DFT results

Task: estimate the LAK on r²SCAN geometries result for a Zn atom (neighbours O at 1.99, 2.04, 2.09, 2.11 and 2.15 Å; nearest metal Zn at 3.01 Å; 3.95 Å from the defect) at interstitial H (charge 0; as H on metal; nearest metals Zn at 1.8 Å, Zn at 1.8 Å, Zn at 2.6 Å, Zn at 2.7 Å and Zn at 3.1 Å) in amorphous Ga-Zn-O with Ga:Zn = 1:5 (remark: a learned potential made the glass; the structure isn't a minimum in HSE06; the isotropic part lacks core polarization; this form is never the stable one in HSE06).
Answer: ⁶⁷Zn isotropic hyperfine parameter A_iso -10.9 MHz, smallest-magnitude principal value of the ⁶⁷Zn hyperfine tensor -8.7 MHz, intermediate-magnitude principal component of the zinc-67 hyperfine interaction -10.1 MHz and zinc-67 principal hyperfine parameter A of largest magnitude -14.0 MHz

Task: estimate the LAK on r²SCAN geometries result for a Zn atom (neighbours O at 1.96, 1.96 and 2.08 Å; nearest metal Zn at 2.89 Å; 1.95 Å from the defect) at an O vacancy holding one H (charge 0; as H on metal; the missing O was bonded to 1 Ga and 2 Zn; nearest metals Ga at 1.8 Å, Zn at 1.9 Å, Zn at 2.1 Å, Zn at 2.8 Å and Zn at 3.8 Å) in amorphous InGaZnO4 of low density (5.24 g/cm³) (remark: not checked against measurements; a learned potential made the glass; it may ionize in a larger cell; the isotropic part lacks core polarization; this form is never the stable one in HSE06).
Answer: ⁶⁷Zn isotropic hyperfine parameter A_iso 249 MHz, smallest-magnitude principal value of the ⁶⁷Zn hyperfine tensor 239 MHz, intermediate-magnitude principal component of the zinc-67 hyperfine interaction 242 MHz and zinc-67 principal hyperfine parameter A of largest magnitude 265 MHz

Task: estimate the HSE06 on r²SCAN geometries result for a Zn atom (neighbours O at 1.91, 1.98 and 1.99 Å; nearest metal Ga at 2.71 Å; 2.99 Å from the defect) at an O vacancy holding one H (charge 0; as H on metal; the missing O was bonded to 2 Ga and 2 Zn; nearest metals Zn at 1.4 Å, Ga at 1.9 Å, Ga at 2.3 Å, Zn at 2.6 Å and Zn at 3.0 Å) in amorphous oxide with a metal composition of In:Ga:Zn = 1:1:4 (remark: not checked against measurements; a learned potential made the glass; the isotropic part lacks core polarization; this form is never the stable one in HSE06).
Answer: ⁶⁷Zn isotropic hyperfine parameter A_iso 190 MHz, smallest-magnitude principal value of the ⁶⁷Zn hyperfine tensor 177 MHz, intermediate-magnitude principal component of the zinc-67 hyperfine interaction 183 MHz and zinc-67 principal hyperfine parameter A of largest magnitude 212 MHz

Q: What does LAK on r²SCAN geometries give for a Zn atom (neighbours O at 1.91, 1.94, 1.96 and 2.00 Å; H at 1.98 Å; nearest metal Zn at 2.91 Å; 1.98 Å from the defect) at interstitial H (charge 0; as H on metal; nearest metals Zn at 1.8 Å, Zn at 1.8 Å, Zn at 2.0 Å, Zn at 2.6 Å and Ga at 2.8 Å) in amorphous Ga-Zn oxide (Ga:Zn = 1:2) (remark: a learned potential made the glass; the structure isn't a minimum in HSE06; the isotropic part lacks core polarization; this form is never the stable one in HSE06)?
A: The ⁶⁷Zn isotropic hyperfine parameter A_iso is -27.2 MHz, the smallest-magnitude principal value of the ⁶⁷Zn hyperfine tensor is -14.8 MHz, the intermediate-magnitude principal component of the zinc-67 hyperfine interaction is -32.0 MHz and the zinc-67 principal hyperfine parameter A of largest magnitude is -34.8 MHz.

Q: What does LAK on r²SCAN geometries give for a Zn atom (neighbours O at 1.97, 2.00, 2.04 and 2.05 Å; H at 2.11 Å; nearest metal Zn at 2.85 Å; 2.11 Å from the defect) at interstitial H (charge 0; as H on metal; nearest metals Zn at 1.6 Å, Zn at 2.1 Å, Zn at 2.8 Å, Zn at 3.2 Å and In at 3.3 Å) in amorphous oxide with a metal composition of In:Ga:Zn = 1:1:2 (remark: a learned potential made the glass; the structure isn't a minimum in HSE06; the isotropic part lacks core polarization; this form is never the stable one in HSE06)?
A: The ⁶⁷Zn isotropic hyperfine parameter A_iso is -22.2 MHz, the smallest-magnitude principal value of the ⁶⁷Zn hyperfine tensor is -19.3 MHz, the intermediate-magnitude principal component of the zinc-67 hyperfine interaction is -20.4 MHz and the zinc-67 principal hyperfine parameter A of largest magnitude is -26.8 MHz.

Q: What does r²SCAN give for a Zn atom (neighbours O at 1.96, 2.02, 2.02 and 2.20 Å; nearest metal Zn at 2.81 Å; 2.32 Å from the defect) at an O vacancy (charge +1; the missing O was bonded to 2 In and 2 Zn; nearest metals In at 1.8 Å, Zn at 2.3 Å, Zn at 2.6 Å, In at 2.6 Å and Zn at 3.3 Å) in amorphous In-Zn-O with In:Zn = 2:1 (remark: not checked against measurements; a learned potential made the glass; it may ionize in a larger cell; the isotropic part lacks core polarization; this form is never the stable one in HSE06)?
A: The ⁶⁷Zn isotropic hyperfine parameter A_iso is 1.5 MHz, the smallest-magnitude principal value of the ⁶⁷Zn hyperfine tensor is 1.0 MHz, the intermediate-magnitude principal component of the zinc-67 hyperfine interaction is -7.3 MHz and the zinc-67 principal hyperfine parameter A of largest magnitude is 11.0 MHz.

Q: What does LAK on r²SCAN geometries give for a Zn atom (neighbours O at 1.91, 1.94, 1.97 and 2.07 Å; nearest metal Zn at 2.81 Å; 4.31 Å from the defect) at an O vacancy (charge +1; the missing O was bonded to 2 Ga and 1 Zn; nearest metals Ga at 1.7 Å, Zn at 2.9 Å, Ga at 3.0 Å, Ga at 3.1 Å and Ga at 3.3 Å) in amorphous oxide with a metal composition of In:Ga:Zn = 1:3:2 (remark: not checked against measurements; a learned potential made the glass; the isotropic part lacks core polarization; this form is never the stable one in HSE06)?
A: The ⁶⁷Zn isotropic hyperfine parameter A_iso is 10.2 MHz, the smallest-magnitude principal value of the ⁶⁷Zn hyperfine tensor is 9.4 MHz, the intermediate-magnitude principal component of the zinc-67 hyperfine interaction is 9.8 MHz and the zinc-67 principal hyperfine parameter A of largest magnitude is 11.3 MHz.

Task: estimate the HSE06 on r²SCAN geometries result for a Zn atom (neighbours O at 1.89, 1.95, 2.05 and 2.13 Å; nearest metal Ga at 2.75 Å; 2.56 Å from the defect) at interstitial H (charge 0; as H on metal; nearest metals Zn at 1.8 Å, Zn at 1.9 Å, Zn at 2.6 Å, Ga at 2.6 Å and Zn at 3.0 Å) in amorphous oxide with a metal composition of In:Ga:Zn = 2:1:3 (remark: a learned potential made the glass; the structure isn't a minimum in HSE06; the isotropic part lacks core polarization; this form is never the stable one in HSE06).
Answer: ⁶⁷Zn isotropic hyperfine parameter A_iso -8.1 MHz, smallest-magnitude principal value of the ⁶⁷Zn hyperfine tensor -8.1 MHz, intermediate-magnitude principal component of the zinc-67 hyperfine interaction -8.1 MHz and zinc-67 principal hyperfine parameter A of largest magnitude -8.2 MHz

Task: estimate the HSE06 on r²SCAN geometries result for a Zn atom (neighbours O at 1.90, 1.92 and 1.96 Å; H at 1.89 Å; nearest metal Ga at 2.95 Å; 1.89 Å from the defect) at an O vacancy holding one H (charge 0; as H on metal; the missing O was bonded to 2 In, 1 Ga and 1 Zn; nearest metals In at 1.9 Å, Zn at 2.0 Å, Ga at 2.6 Å, In at 2.6 Å and Zn at 3.0 Å) in amorphous In-Ga-Zn oxide (In:Ga:Zn = 1:3:6) (remark: not checked against measurements; a learned potential made the glass; the isotropic part lacks core polarization; this form is never the stable one in HSE06).
Answer: ⁶⁷Zn isotropic hyperfine parameter A_iso 8.9 MHz, smallest-magnitude principal value of the ⁶⁷Zn hyperfine tensor 7.9 MHz, intermediate-magnitude principal component of the zinc-67 hyperfine interaction 8.3 MHz and zinc-67 principal hyperfine parameter A of largest magnitude 10.5 MHz

Q: What does LAK on r²SCAN geometries give for a Zn atom (neighbours O at 1.94, 1.97, 2.01 and 2.07 Å; nearest metal Ga at 2.94 Å; 2.45 Å from the defect) at interstitial H (charge 0; as H on metal; nearest metals Zn at 1.7 Å, Zn at 2.4 Å, Ga at 2.6 Å, Zn at 2.9 Å and Ga at 3.0 Å) in amorphous Ga-Zn-O with Ga:Zn = 1:1 (remark: a learned potential made the glass; the isotropic part lacks core polarization; this form is never the stable one in HSE06)?
A: The ⁶⁷Zn isotropic hyperfine parameter A_iso is -8.7 MHz, the smallest-magnitude principal value of the ⁶⁷Zn hyperfine tensor is -6.8 MHz, the intermediate-magnitude principal component of the zinc-67 hyperfine interaction is -8.7 MHz and the zinc-67 principal hyperfine parameter A of largest magnitude is -10.8 MHz.

Q: What does r²SCAN give for a Zn atom (neighbours O at 1.96, 2.02 and 2.04 Å; nearest metal Zn at 2.78 Å; 1.72 Å from the defect) with the most spin in its sphere at an O vacancy (charge +1; the missing O was bonded to 1 In and 2 Zn; nearest metals Zn at 1.7 Å, Zn at 1.9 Å, In at 2.4 Å, In at 3.4 Å and Zn at 3.6 Å) in amorphous In-Zn-O with In:Zn = 1:1 (remark: not checked against measurements; a learned potential made the glass; it may ionize in a larger cell; the isotropic part lacks core polarization; this form is never the stable one in HSE06)?
A: The ⁶⁷Zn isotropic hyperfine parameter A_iso is 375 MHz, the smallest-magnitude principal value of the ⁶⁷Zn hyperfine tensor is 365 MHz, the intermediate-magnitude principal component of the zinc-67 hyperfine interaction is 365 MHz and the zinc-67 principal hyperfine parameter A of largest magnitude is 396 MHz.

Q: What does LAK on r²SCAN geometries give for a Zn atom (neighbours O at 2.01, 2.02, 2.04, 2.10 and 2.21 Å; nearest metal Zn at 2.89 Å; 2.58 Å from the defect) at interstitial H (charge 0; as H on metal; nearest metals Zn at 1.7 Å, Zn at 2.2 Å, Zn at 2.6 Å, In at 2.6 Å and Zn at 2.6 Å) in amorphous In-Zn-O with In:Zn = 1:5 (remark: a learned potential made the glass; the isotropic part lacks core polarization; this form is never the stable one in HSE06)?
A: The ⁶⁷Zn isotropic hyperfine parameter A_iso is -6.6 MHz, the smallest-magnitude principal value of the ⁶⁷Zn hyperfine tensor is -6.4 MHz, the intermediate-magnitude principal component of the zinc-67 hyperfine interaction is -6.7 MHz and the zinc-67 principal hyperfine parameter A of largest magnitude is -6.9 MHz.

Task: estimate the r²SCAN result for a Zn atom (neighbours O at 1.91, 1.98, 1.99 and 2.05 Å; H at 2.24 Å; nearest metal Zn at 2.70 Å; 2.24 Å from the defect) at interstitial H (charge 0; as H on metal; nearest metals Zn at 1.7 Å, Zn at 2.0 Å, Zn at 2.2 Å, Zn at 2.7 Å and Zn at 2.8 Å) in amorphous In-Zn oxide (In:Zn = 1:3) (remark: a learned potential made the glass; the structure isn't a minimum in HSE06; the isotropic part lacks core polarization; this form is never the stable one in HSE06).
Answer: ⁶⁷Zn isotropic hyperfine parameter A_iso -16.0 MHz, smallest-magnitude principal value of the ⁶⁷Zn hyperfine tensor -14.6 MHz, intermediate-magnitude principal component of the zinc-67 hyperfine interaction -16.4 MHz and zinc-67 principal hyperfine parameter A of largest magnitude -17.1 MHz

Q: What does r²SCAN give for a Zn atom (neighbours O at 1.97, 1.99, 2.00 and 2.01 Å; nearest metal Zn at 2.64 Å; 4.08 Å from the defect) at an O vacancy (charge +1; the missing O was bonded to 1 In and 3 Zn; nearest metals In at 1.6 Å, Zn at 2.0 Å, Zn at 2.2 Å, Zn at 2.6 Å and Zn at 3.0 Å) in amorphous oxide with a metal composition of In:Ga:Zn = 5:1:6 (remark: not checked against measurements; a learned potential made the glass; the isotropic part lacks core polarization; this form is never the stable one in HSE06)?
A: The ⁶⁷Zn isotropic hyperfine parameter A_iso is 10.5 MHz, the smallest-magnitude principal value of the ⁶⁷Zn hyperfine tensor is 9.6 MHz, the intermediate-magnitude principal component of the zinc-67 hyperfine interaction is 10.1 MHz and the zinc-67 principal hyperfine parameter A of largest magnitude is 12.0 MHz.

Q: What does LAK on r²SCAN geometries give for a Zn atom (neighbours O at 1.96, 1.97, 2.01 and 2.16 Å; nearest metal Zn at 2.86 Å; 5.07 Å from the defect) at an O vacancy holding two H (charge +1; as one H on metal and a hydroxyl; the missing O was bonded to 3 Ga; nearest metals Ga at 1.8 Å, Ga at 1.9 Å, Ga at 2.3 Å, Zn at 2.8 Å and Ga at 3.0 Å) in amorphous Ga-Zn-O with Ga:Zn = 5:1 (remark: not checked against measurements; a learned potential made the glass; the isotropic part lacks core polarization; this form is never the stable one in HSE06)?
A: The ⁶⁷Zn isotropic hyperfine parameter A_iso is 17.6 MHz, the smallest-magnitude principal value of the ⁶⁷Zn hyperfine tensor is 17.0 MHz, the intermediate-magnitude principal component of the zinc-67 hyperfine interaction is 17.1 MHz and the zinc-67 principal hyperfine parameter A of largest magnitude is 18.8 MHz.

Q: What does HSE06 on r²SCAN geometries give for a Zn atom (neighbours O at 1.87, 1.97, 2.01, 2.24 and 2.34 Å; nearest metal Ga at 2.84 Å; 3.97 Å from the defect) at interstitial H (charge 0; as H on metal; nearest metals Zn at 1.8 Å, Zn at 1.9 Å, Zn at 2.8 Å, Zn at 3.1 Å and Ga at 3.3 Å) in amorphous Ga-Zn-O with Ga:Zn = 2:1 (remark: a learned potential made the glass; the isotropic part lacks core polarization; this form is never the stable one in HSE06)?
A: The ⁶⁷Zn isotropic hyperfine parameter A_iso is 19.7 MHz, the smallest-magnitude principal value of the ⁶⁷Zn hyperfine tensor is 17.4 MHz, the intermediate-magnitude principal component of the zinc-67 hyperfine interaction is 18.2 MHz and the zinc-67 principal hyperfine parameter A of largest magnitude is 23.6 MHz.

Task: estimate the HSE06 on r²SCAN geometries result for a Zn atom (neighbours O at 1.92, 1.97, 2.10 and 2.38 Å; H at 1.78 Å; nearest metal Zn at 2.72 Å; 1.78 Å from the defect) at interstitial H (charge 0; as H on metal; nearest metals Zn at 1.8 Å, Ga at 2.6 Å, Zn at 2.8 Å, In at 2.8 Å and In at 3.1 Å) in amorphous In-Ga-Zn oxide (In:Ga:Zn = 4:2:3) (remark: a learned potential made the glass; the structure isn't a minimum in HSE06; the isotropic part lacks core polarization; this form is never the stable one in HSE06).
Answer: ⁶⁷Zn isotropic hyperfine parameter A_iso 19.8 MHz, smallest-magnitude principal value of the ⁶⁷Zn hyperfine tensor 7.9 MHz, intermediate-magnitude principal component of the zinc-67 hyperfine interaction 16.0 MHz and zinc-67 principal hyperfine parameter A of largest magnitude 35.5 MHz